DFT results

r²SCAN on r²SCAN+rVV10 geometries gives a surface Ta atom (bonded to H and 10 Ta, and to Si and I of the adsorbate; 0.2 Å above the adsorbate-free surface's top heavy atom) beside reacted SiH2I2 (split into SiH (on Ta), H (on Ta) and 2 × I (on Ta)) on bare Ta(110) (coverage 0.81 per nm²) (remark: other products may be lower) an initial-state Bader charge of Ta (no core hole) of 0.45 e and a Bader charge of Ta with the core hole (hole charge included) of -0.28 e.

DFT-r2SCAN predicts that an additional atom of tantalum in hexagonal MoC (molybdenum monocarbide) (P-6m2) (Mo-site kick-out, with the displaced Mo kept in the cell) has a Ta Bader charge of 1.81 e, an atomic magnetic moment of tantalum of 0 μB, an Ω_rel of 20.9 Å^3, a shortest Ta-C interatomic distance of 2.20 Å and a shortest Ta-Mo interatomic distance of 2.82 Å.